DFT results

Compound	Symmetry	System	Theory	Result
MgZn5O6	P-3m1	+0.5% uniaxial strain along [0001]	r2SCAN	volume 9.7 Å³ per atom
Fr2SnCl4	I4/mmm	-	r2SCAN+SOC	volume 39.2 Å³ per atom
YHBr2	P63/mmc	-	rVV10	formation energy -1.76 eV per atom
MgSc2GeO6	R3	on the lattice of MgSc2SnO6	r2SCAN+D3(BJ)-ATM	mean electronic relative permittivity 4.031; long-wavelength refractive index (mean over directions) 2.008; birefringence (extraordinary less ordinary index) -0.039